DFT results

SrCo₂Ga₂, (100) film, roughly 10 Å in thickness, outermost Ga sites occupied by Sn
functional: BEEF-vdW
magnetic moment: 0.1 Bohr magnetons per atom

BaCaF2 in R-3m, (10-10) surface, 6.3 Å film
functional: r2SCAN+SOC
remark: doubtful
E_vac − E_F: 2.3 eV

NiAgZn4 in C2/m
functional: r²SCAN
density of states N(E) averaged over approximately E_F ± 0.2 eV: 0.291 states/eV per atom

AgSeSTaO7 in Ama2
functional: rev-vdW-DF2
average volume per atom: 14 A^3/atom

V2Ru, (0001) film, about 13 Å thick ({111} on the underlying cubic axes)
functional: PBEsol
E_vac − E_F: 4.0 eV

BaAu₂Ga₂ in I4/mmm, no. 139, neutral antisite Ga on the Au sublattice, 25-atom host supercell
functional: r²SCAN
density of states N(E) averaged over approximately E_F ± 0.4 eV: 0.454 states/eV per atom

(111)-oriented AuCu3-type YPd₃ surface, 11.7 Å thick layer
functional: LDA
remark: doubtful: it includes the strain energy of another functional's geometry
E_surf: 1.7 J m⁻²

MnFe₆Ga in P6̄m2, no. 187, Al dopant on a Fe site (site 2 of 2), 1-in-18 replacement
functional: HSE06
density of states N(E) averaged over approximately E_F ± 0.4 eV: 0.345 states/eV per atom
spin polarization near E_F: -33.86 %
total spin magnetic moment of the cell: 58.21 μ_B
highest spin moment of any atom: 3.826 μ_B

In₂SnGeO₇ in Cm, no. 8
functional: MACE-MPA-0 (machine-learned potential)
shear modulus (VRH average): 41.17 GPa
aggregate Young's modulus Y (VRH): 108.4 GPa
maximum phonon frequency at Γ (simulation cell): 844.0 cm^-1
enthalpy of mixing ΔH_mix from the C2/m end members In₂Ge₂O₇ and In₂Sn₂O₇: -7.319 meV atom⁻¹
ν (Hill average): 0.316
longitudinal acoustic velocity (polycrystalline average): 5.221 km s⁻¹

(101̄0)-oriented CaCu₂Ge surface in P6₃/mmc, no. 194, 10.7 Å thick layer
functional: HSE06
remark: doubtful
density of states N(E) averaged over approximately E_F ± 0.2 eV: 0.346 states/eV per atom

BiGaSe₃ in P2₁/m, no. 11
functional: PBEsol
average volume per atom: 30 A^3/atom

NiAu₂Zn₃ in P4/mmm, no. 123
functional: r²SCAN
average volume per atom: 14 A^3/atom

(100)-oriented Mo₂RuTe₄ surface in P1̄, no. 2, 13.8 Å thick layer
functional: r²SCAN
ionization energy: 4.7 eV

(110)-oriented Ca₄ZrPd₅ surface in P4/mmm, no. 123, 9.7 Å thick layer
functional: r²SCAN
E_surf: 0.9 J m⁻²

CaAl₄ in I4/mmm, no. 139, La dopant on a Ca site, 1-in-9 replacement
functional: PBEsol
density of states N(E) averaged over approximately E_F ± 0.4 eV: 0.383 states/eV per atom

TiCoSi4 in R-3m, Ni substituting for Si (6-fold site), 1 in 16
functional: LDA
remark: doubtful: it includes the strain energy of another functional's geometry
energy of substitution: 0.8 eV

SrRuSi3 in I4mm, neutral Si-on-Ru antisite, 25-atom cell
functional: r²SCAN
density of states N(E) averaged over approximately E_F ± 0.4 eV: 0.374 states/eV per atom

CaCo2Si2N in I4/mmm, B substituting for N, 1 in 5
functional: HSE12
density of states N(E) averaged over approximately E_F ± 0.4 eV: 0.261 states/eV per atom

W₆Ag, (110) film, roughly 8 Å in thickness, a {521} face of the cubic parent, outermost tungsten substituted with tantalum
functional: PBEsol
average distance from each atom to its closest neighbor: 2.578 angstrom
geometric thickness (center to center of the outermost atoms): 7.271 angstrom
shortest interatomic distance between a substituted site and the remainder of the film: 2.554 angstrom

hexagonal Sb₂Te, Ca dopant on a Sb site (site 1 of 3), 1-in-24 replacement
functional: r2SCAN+D3(BJ)
density of states N(E) averaged over approximately E_F ± 0.4 eV: 0.200 states/eV per atom

In₄AgAu₇Bi₂Sb₂ in Cm, no. 8
functional: PBEsol
average volume per atom: 22 A^3/atom

InAlSe2 in P-1, (010) surface, 15.1 Å film
functional: r²SCAN
ionization energy: 5.2 eV

(112̄0)-oriented AgAl₇ surface in R3̄m, no. 166, 7.2 Å thick layer
functional: SOGGA
E_vac − E_F: 4.0 eV

Ag₃TeSe₄ in Pmn2₁, no. 31
functional: PBEsol
ΔE_f: 0.1 eV per atom